{"compound": "Al8PAs5Sb2", "space_group": "Cm", "system": "magnesium substitutional on aluminum (Mg_Al) (site 3 of 8), substitution level 1/24", "method": "DFT-r2SCAN", "remark": "doubtful", "substitution energy [eV]": 0.53}
{"compound": "BaMnRuP2", "space_group": "I-4m2", "system": "(100) facet, d_slab = 5.8 Å", "method": "rMS-RPBEl", "magnetic moment [μB/atom]": 0.54}
{"compound": "HfSe3 (hafnium triselenide)", "system": "2D form", "method": "DFT-HSE06", "calculated widest gap near the Fermi level [eV]": 1.296, "calculated gap between filled and empty levels [eV]": 1.296}
{"compound": "SrPdAuSi2", "space_group": "I-4m2", "system": "(100) facet, d_slab = 6.5 Å", "method": "DFT-PBEsol", "work function [eV]": 3.90}
{"compound": "ordered PtS0.75Se1.25", "space_group": "Cm", "system": "2D form, number of layers: 2", "method": "r2SCAN+D3(BJ)", "remark": "doubtful", "ionization potential [eV]": 5.07}
{"compound": "Zr2Ta2Rh", "space_group": "I4/mmm", "method": "MACE-MPA-0 (machine-learned potential)", "lowest optical phonon at the zone centre (negative if imaginary) [cm⁻¹]": 83.65}
{"compound": "NbRu3Al2", "space_group": "P4/mmm", "system": "gallium substitutional on aluminum (Ga_Al), substitution level 1/8", "method": "DFT-r2SCAN", "substitution energy [eV]": 0.73}
{"compound": "ZrCu4Al8", "space_group": "C2/m", "system": "Ga substituting for Al (12-fold site), 1 in 16", "method": "HSEsol", "density of states within about 0.4 eV of the Fermi level [states/eV per atom]": 0.280}